r2SCAN+rVV10 run on clean GaP(110), reaction NH3(g) → NH2* + H* (dissociative adsorption; NH2 goes to the Ga atom and H to the P atom) at two bonded surface atoms (bare Ga and bare P), 1.25 nm² cell finished: N-Ga distance at the transition state (a bond that the reaction forms) = 1.94 Å, H-P distance at the transition state (a bond that the reaction forms) = 1.57 Å, N-H distance at the transition state (a bond that the reaction breaks) = 1.67 Å, lower bound on the transition state's imaginary frequency = 1016 cm-1